Calculated properties

* B2 CdAu, +0.8% equibiaxial strain in (001): DFT (PBE) density of states within about 0.2 eV of the Fermi energy 0.253 states/eV per atom, average Fermi velocity 14.97 10⁵ m/s, strain energy per atom 0.564 meV/atom, mean in-plane stress σ_∥ (positive = tensile) 0.360 GPa